{"compound": "wurtzite AlN", "space_group": "P63mc", "system": "O on N's site next to Ti on Al's site, charge -1, spin 3/2, about C1 symmetry", "method": "HSE", "combined contribution of all aluminum atoms to the net spin magnetisation [electrons]": 0.56, "combined contribution of all nitrogen atoms to the net spin magnetisation [electrons]": 0.41, "combined contribution of all oxygen atoms to the net spin magnetisation [electrons]": 0.13, "combined contribution of all titanium atoms to the net spin magnetisation [electrons]": 1.91}
{"compound": "bare In0.5Ga0.5As(110)", "system": "C atom (bonded to H and 2 C) of intact adsorbed acetylacetone (enol), coverage 0.69 per nm²", "method": "HSE06 ΔSCF on r2SCAN+rVV10 geometries", "remark": "its lab check passed, but had no case like this; the alloy is an ordered stand-in; less sure, as electrons probably drifted into a level that the hole pulls down", "C 1s core ionization energy (relative to the vacuum level of the surface with no adsorbate, calibrated using one experimental peak) [eV]": 290.02}
{"compound": "F-decorated regular Si-Si bond near the Si₄O₅N₂/Si(001) interface", "system": "a-Si₄O₅N₂ side of interface 2, d = 0.1 Å", "method": "r²SCAN", "remark": "one site in one model; a lower state of another sort isn't counted; not checked against measurements", "binding energy referenced to a single F atom in vacuum (p-type limit with E_F at the Si VBM, positive for exothermic binding) [eV]": 4.13}
{"compound": "hydroxylated (0001) slab of wurtzite ZnO (bridging OH: 5.6 nm⁻²)", "system": "C atom (in C4H13N2OSn; bonded to 3 H and N; one of 4 alike) of the adsorbed product of the step O-Sn(NMe2)3* + H2O → O-Sn(NMe2)2(OH)* + HNMe2 (earlier: Sn(NMe2)4 binds at O-H and loses NMe2 as HNMe2), adsorbed at a surface density of 0.92 × 10¹⁴ per cm²", "method": "PBEsol ΔSCF on r2SCAN+rVV10 geometries", "remark": "not checked against measurements; the slab has an unscreened polarization field; the product may have lower forms", "shift in C 1s binding energy from that of C bonded to 3 H and N in tetrakis(dimethylamido)tin(IV) vapour [eV]": -2.18}
{"compound": "ferroelectric orthorhombic HfO₂", "system": "complex of Zr replacing Hf and Sc replacing Hf, charge 0, spin 1/2, about C1 symmetry, nucleus: Zr with 7 O at 2.02 to 2.29 Å, part of the defect, 3.73 Å from the atom with the most spin", "method": "HSE", "remark": "the isotropic part is numerically unsure by about 3 MHz; the electron may be partly the host's own; the isotropic part lacks core polarization", "⁹¹Zr hyperfine interaction tensor eigenvalue closest to zero [MHz]": 0.40, "intermediate-magnitude principal value of the ⁹¹Zr hyperfine tensor [MHz]": 0.79, "⁹¹Zr principal hyperfine coupling constant of largest magnitude [MHz]": 0.89}
{"compound": "sublimation Ag3(C5HF6N2)3(s) → Ag3(C5HF6N2)3(g) (C5HF6N2 has SMILES FC(F)(F)c1cc(C(F)(F)F)[n-]n1)", "system": "molecular solid, space group P1̄, 2 f.u. per primitive cell, ordered approximation to the disordered crystal", "method": "rev-vdW-DF2", "remark": "this method missed its lab check on differences between like compounds", "zero-point energy difference (gas − solid) [kJ/mol]": -3.2}
{"compound": "α-cristobalite SiO2(101) with 4.9 single silanols per nm²", "system": "band of the symmetric N-C stretch of CH3 bonded to N (3 modes per cell) at the reacting site before the step O-Mo(NMe2)3* → O-MoH(NMe2)2* + MeN=CH2 (earlier: Mo(NMe2)4 binds at O-H and loses NMe2 as HNMe2), 1.6 nm² cell", "method": "r2SCAN+rVV10", "remark": "such values missed their lab check in r2SCAN+rVV10", "harmonic frequency ω of the band's lowest-frequency mode [cm⁻¹]": 921, "harmonic vibrational frequency of the band's highest mode [cm⁻¹]": 957, "harmonic IR band position for out-of-plane polarization [cm⁻¹]": 929, "IR frequency in the harmonic approximation, with the E-field along the surface [cm⁻¹]": 945}
{"compound": "wet-etch step in which H₂O₂ cleaves the Ga-N bond of GaCl₂(H₂O)-NHGa(OH)₂(H₂O), a cluster representing GaN, in water without breaking its own O-O bond", "system": "plus 3 explicit H2O, etchant conc. 1 M, route beginning with attachment of the incoming group to the metal", "method": "r2SCAN-D4/SMD//B3LYP-D4", "remark": "this method missed its lab check; the metal has fewer neighbors than in many solids, so may react far more easily than its film; the metal may hold too few waters; ωB97M-V's barriers on metals are below measured ones; forms with a further bridge, which can be much lower, were left out", "activation free energy at 25 °C (largest rise from the reactants or any earlier minimum) [kJ/mol]": 66.3, "decadic logarithm of the Eyring–Polanyi rate per bond in s⁻¹ at 25 °C with etchant at 1 mol dm⁻³": 1.2}